Simulation summary

DFT-r2SCAN predicts that tetragonal NiGaSn (space group I4/mmm) has a bulk modulus of 101 GPa. r2SCAN+rVV10 predicts that tetragonal Ti3Tc2Zn (space group P4/mmm) has a bulk modulus of 172 GPa. r2SCAN+rVV10 predicts that tetragonal Ba6Sb3O2 (space group I4/mmm) has a bulk modulus of 37 GPa. r2SCAN+rVV10 predicts that Zn2NCl (space group Pna21) has a bulk modulus of 56 GPa. DFT-r2SCAN predicts that tetragonal MnCoRu14 (space group P4/mmm) has a bulk modulus of 290 GPa. r2SCAN+rVV10 gives Sr2Ga2O5 (space group Ima2) a bulk modulus of 137 GPa. DFT-r2SCAN predicts that tetragonal NaMn4N4 (space group I4/m) has a bulk modulus of 107 GPa. DFT-r2SCAN gives monoclinic BaGa2As2 (space group P2_1/c) a bulk modulus of 43 GPa.